DFT results

Within DFT-r2SCAN, Au1 Ca6 In2 in P4_2/mnm is found to have an average net Bader charge per Ca atom of 1.24 e, an average net Bader charge per Au atom of -1.75 e and an average net Bader charge per In atom of -2.84 e.

Ca1 Hg1 O2 in R-3m was studied in DFT-r2SCAN, where its average net Bader charge per Ca atom equals 1.60 e, its average net Bader charge per Hg atom equals 0.79 e and its average net Bader charge per O atom equals -1.20 e.

Cu2 Ge1 Se1 Te2 in Cmc2_1 was studied in r2SCAN+rVV10, where its average net Bader charge per Cu atom equals 0.26 e, its average net Bader charge per Ge atom equals 0.62 e, its average net Bader charge per Te atom equals -0.28 e and its average net Bader charge per Se atom equals -0.56 e.

Au6GaBi in P4/mmm was studied in DFT-r2SCAN, where its average net Bader charge per Au atom equals -0.26 e, its average net Bader charge per Ga atom equals 0.85 e and its average net Bader charge per Bi atom equals 0.69 e.

Within r2SCAN+rVV10, K2 Se4 Tl1 V1 in I-42m is found to have an average net Bader charge per K atom of 0.81 e, an average net Bader charge per Tl atom of 0.52 e, an average net Bader charge per V atom of 1.44 e and an average net Bader charge per Se atom of -0.90 e.

ordered FeAs0.5P0.5 in Pmc2_1 was studied in DFT-r2SCAN, where its average net Bader charge per Fe atom equals 0.44 e, its average net Bader charge per As atom equals -0.33 e and its average net Bader charge per P atom equals -0.55 e.

Within DFT-r2SCAN, Np2Pd2In in P4/mbm is found to have an average net Bader charge per Np atom of 1.35 e, an average net Bader charge per Pd atom of -1.16 e and an average net Bader charge per In atom of -0.38 e.

Ga5 La2 Zn3 in P-4m2 was studied in DFT-r2SCAN, where its average net Bader charge per La atom equals 1.46 e, its average net Bader charge per Zn atom equals -0.36 e and its average net Bader charge per Ga atom equals -0.37 e.